Calculated properties

[PBE+D3] AlBN2, sheet: E_vac − E_VBM = 5.29 eV
[PBEsol] InLiO2 (I41/amd), (100) slab, t_film = 8.7 Å: E_vac − E_VBM = 5.57 eV
[WC] O4SiTi (Cmmm), (100) slab, t_film = 9.4 Å: E_vac − E_VBM = 7.48 eV
[LDA] Mo4SSe7 (Cm), free-standing 2D crystal, 2L (remark: doubtful): E_vac − E_VBM = 5.20 eV